Calculations on tetragonal Y<sub>2</sub>O<sub>2</sub>Se (space group #139) with DD-r2SCANH with spin-orbit coupling yield a calculated bandgap of 3.63 eV.
With HSE06, on the structure from r2SCAN, we obtain for trigonal CaMg<sub>2</sub>N<sub>2</sub> (space group #164) a high-frequency dielectric constant (HSE06) of 4.94.
Calculations on orthorhombic Pt<sub>3</sub>Te<sub>2</sub> (space group #63) with DFT (r2SCAN) yield a net magnetic moment μ of 0.00 μ_B/atom.
Calculations on tetragonal K<sub>2</sub>MgGeTe<sub>4</sub> (space group #121) (element: K) with r2SCAN+rVV10, harmonic yield an RMS displacement of K along one axis at 298 K (r2SCAN) of 0.158 Å.